Simulation summary

| formula | symmetry | case | method | remark | result |
|---|---|---|---|---|---|
| PrTiN2 | Pmmn, #59 | (111) facet | r²SCAN | - | specific surface energy 1.57 J/m² |
| W2N3 | P63/mmc | (0001) surface | r²SCAN | - | work function Φ 7.16 eV |
| W3CrB3 | Cmcm, #63 | - | r²SCAN | - | total magnetic moment per atom 0.00 μ_B/atom |
| bixbyite-type ytterbium(III) sulfide | - | - | r²SCAN | - | ΔEf -2.02 eV/atom |
| indium(III) telluride | Imm2, #44 | - | r2SCAN+rVV10 | - | G-modulus 14 GPa; Young modulus 35 GPa |
| FeCo5Ga4 | P4/mmm, #123 | - | r²SCAN | - | maximum local moment m_max 3.09 μB; magnetization 0.51 T; absolute DOS spin polarization at EF 5 %; E(lowest non-FM order) − E(FM) 118 meV per magnetic atom |
| BiInTe | Pnma | - | GLLB-SC | - | calculated minimum direct gap minus fundamental gap from GLLB-SC 0.01 eV |
| Y7ScO12 | C2/c | - | r²SCAN | - | total magnetic moment per atom 0.00 μ_B/atom |
| MgAl2S4 | Fd-3m | - | r²SCAN | - | theoretical density 2.60 g/cm³; formation energy with respect to competing phases 19 meV per atom; crystal binding energy relative to isolated atoms 4.34 eV/atom |
| Cu5FeO8 | F-43m, #216 | - | HSEsol | - | calculated minimum direct energy gap 1.03 eV; theoretical density 6.12 g/cm³; formation energy with respect to competing phases 155 meV per atom |
| CuMg2InSe4 | I-42m, #121 | - | HSE | - | calculated E_gap 1.87 eV |
| BaAl4Se7 | Pc, #7 | - | r²SCAN | - | G-modulus 16 GPa; Young modulus 40 GPa |
| ZnTi6N4 | Cmcm | - | r²SCAN | - | theoretical density 5.49 g/cm³; formation energy with respect to competing phases 25 meV per atom; crystal binding energy relative to isolated atoms 5.96 eV/atom; density of states at the Fermi level 0.46 per eV per atom |
| BiCu3Se4 | I-42m, #121 | (102) facet | r²SCAN | - | specific surface energy 0.28 J/m² |
| Na5GaGe2 | P21/m, #11 | (10-1) facet | r²SCAN | - | specific surface energy 0.35 J/m² |
| CoOF | Pmn21 | - | r2SCAN+U | - | bulk modulus 165 GPa |
| Y3Cu2 | Cmmm, #65 | - | the RPA on a reaction (on r2SCAN's orbitals) | - | RPA energy released on H2 uptake 2.20 eV per molecule |
| CsSc2Cl7 | P21/m, #11 | - | HSE | - | calculated minimum direct energy gap 4.81 eV |
| SmTiGe | I4/mmm, #139 | - | r2SCAN+DMFT at 600 K with a fixed double counting, paramagnetic | 4f levels left out; 4f moments left out | DMFT gap in the paramagnetic phase 0.0 eV; DMFT mass enhancement 1.25; instantaneous local moment from dynamical mean-field theory 1.633 μB; local magnetic moment at long times in dynamical mean-field theory 0.47 μB |
| HoCrO3 | Pnma | - | r²SCAN | 4f moments left out | magnetization allowing for noncollinear spins 0.00 T; net magnetisation per magnetic atom with non-collinear spins allowed 0.00 μB |
| BaS3 | P-421m | - | r2SCAN+rVV10 | - | G-modulus 26 GPa; Young modulus 65 GPa |
| VCo | Pm-3m, #221 | - | r²SCAN | - | total magnetic moment per atom 0.98 μ_B/atom |
| Co4Ga3Ge | Im-3m, #229 | - | r²SCAN | - | volume per atom 11.7 Å³ per atom |
| Fe3Ge2 | R-3m, #166 | - | r²SCAN | - | ΔEf -0.04 eV/atom |